DFT results

We ran ωB97X-D3(BJ) on gaseous W(CO)4(py) (name: tetracarbonyl(pyridine)tungsten) and found that its q_Hirshfeld(W) is 0.14 e, its lowest sum of C and O Hirshfeld charges within one carbonyl ligand is -0.15 e, its most positive Hirshfeld fragment charge of any coordinated CO is -0.07 e and its Hirshfeld fragment charge, pyridine is 0.30 e.